DFT results

cubic Co₈Al₁₆B (F-43m), spin polarisation off
functional: r2SCAN
formation energy from the elements: -0.38 eV/atom

tetragonal La₁₆OsPd₁₅Sb₃₂ (I-42m)
functional: r2SCAN+rVV10
formation energy from the elements: -0.96 eV/atom

monoclinic Ti₄NbTe₈ (C2/m)
functional: r2SCAN
formation energy from the elements: -0.77 eV/atom

hexagonal Ca₅Ni₉P₇ (P-6)
functional: r2SCAN+rVV10
formation energy from the elements: -0.85 eV/atom